{"formula": "Al4AsS3", "sg": "No. 139", "case": "+3.6% uniaxial strain along [001], other dimensions held", "xc": "HSEsol", "lowest optical phonon at the zone centre (negative if imaginary) [cm⁻¹]": -111.1}
{"formula": "AgCuGa2O4", "sg": "No. 187", "xc": "WC", "energy of formation [eV per atom]": -1.35}
{"formula": "InAl2P2Sb", "sg": "Cm", "case": "+2.4% uniaxial strain along [100]", "xc": "GGA-PBEsol", "volume [Å³ per atom]": 24.9}
{"formula": "SnGe2Si5", "sg": "No. 25", "case": "-3.6% biaxial strain in the (100) plane, other dimensions held", "xc": "r²SCAN", "energy relative to the unstrained cell [meV/atom]": 39.89, "mean in-plane stress, positive in tension [GPa]": -8.391}
{"formula": "Hf2MnRu", "sg": "No. 225", "xc": "PBEsol+DMFT", "largest lasting moment of a d shell in the paramagnet [μB]": 0.748, "largest instantaneous moment of a d shell [μB]": 1.981, "mass enhancement of the quasiparticles": 1.523}
{"formula": "LuBrI2", "sg": "No. 11", "xc": "GGA-PBEsol", "volume [Å³ per atom]": 36.8}
{"formula": "Au2Ga2S3Se", "sg": "No. 5", "xc": "GGA-PBEsol", "remark": "doubtful", "mean electronic relative permittivity": 10.11, "long-wavelength refractive index (mean over directions)": 3.179}
{"formula": "Sc3Zn4Si2", "sg": "No. 189", "xc": "PET-MAD-S 1.6 (machine-learned potential)", "shear modulus (Hill average) [GPa]": 66.04, "Young's modulus (Hill average) [GPa]": 160.4, "elastic constant C11 [GPa]": 163.1, "elastic constant C12 [GPa]": 44.98, "elastic constant C13 [GPa]": 62.71, "elastic constant C33 [GPa]": 178.3}
{"formula": "Mg2Hg2STe3", "sg": "No. 160", "xc": "MACE-MPA-0 (machine-learned potential)", "energy of formation [eV per atom]": -0.54}
{"formula": "WTa2S2Se4", "sg": "No. 8", "xc": "r2SCAN+D3(BJ)", "volume [Å³ per atom]": 20.7}
{"formula": "Ca4SSe3", "sg": "No. 65", "xc": "SCAN", "remark": "doubtful: it includes the strain energy of another functional's geometry", "energy of formation [eV per atom]": -2.32}
{"formula": "Sr2GeSe4", "sg": "No. 11", "case": "on the lattice of Sr2GeS4", "xc": "r²SCAN", "remark": "without LO-TO splitting", "top optical phonon [cm⁻¹]": 317}
{"formula": "ZrIr2Li", "sg": "No. 123", "case": "on the lattice of ZrIr2Zn", "xc": "r²SCAN", "resistivity at 300 K [μΩ cm]": 22.9}
{"formula": "CuHf2As3", "sg": "P-4m2", "xc": "WC", "density of states within about 0.2 eV of the Fermi level [states/eV per atom]": 0.381}
{"formula": "YPdAs", "sg": "No. 216", "xc": "PET-MAD-S 1.6+D3(BJ) (machine-learned potential)", "longitudinal speed of sound in a polycrystal [km/s]": 4.774, "transverse speed of sound in a polycrystal [km/s]": 2.314, "elastic Debye temperature [K]": 280.5}
{"formula": "Ga3NPSb", "sg": "No. 156", "xc": "HSE", "density of states within about 0.2 eV of the Fermi level [states/eV per atom]": 0.080}